* bare W(110), one impact of a neutral 5 eV H atom, incident along the normal, on a line that passes 0.87 Å from W at the top and 0.84 Å from W 2.1 Å below the top, slab at 0 K: r2SCAN molecular dynamics (remark: the error in the total energy is over a tenth of the energy lost; one trajectory, not a mean; leaves out the loss to the electrons, which may be larger) kinetic energy of the atoms that stay (at the run's end, after 100 fs) 0.04 eV, gain in potential energy (at the run's end, after 100 fs) 0.08 eV, energy carried off by the damping that stands for the surrounding solid (at the run's end, after 100 fs) 0.00 eV